Computed values

Crystal & Space group & System & Functional & Remark & Result \\
\hline
titanium monosilicide & #62 & freestanding nanowire (growth direction [100], diameter 0.76 nm), 20 atoms/cell, cell formula Ti10Si10, 300 K, I ∥ wire axis & RPBE on rescaled r2SCAN geometries & not checked against measurements; functionals differ widely on its moments & conductance in the ballistic limit 1.85 G₀; specific ballistic conductance G_b/A 0.310 ×10¹⁵ S/m²; ballistic conductance per unit area relative to bulk 1.28; fraction of bulk conductivity at the same constant scattering time 0.687; percentage of ballistic conductance carried by majority-spin electrons 55 % \\
MoP & P-6m2 & free-standing 0.63 nm diameter [10-10] nanowire, 12 atoms per repeat, as Mo6P6, 300 K, current along the wire & r2SCAN & not checked against measurements; partly reconstructed from the ideal cut & conductance in the ballistic limit 1.96 G₀; specific ballistic conductance G_b/A 0.491 ×10¹⁵ S/m²; ballistic conductance per unit area relative to bulk 0.827; fraction of bulk conductivity at the same constant scattering time 0.534 \\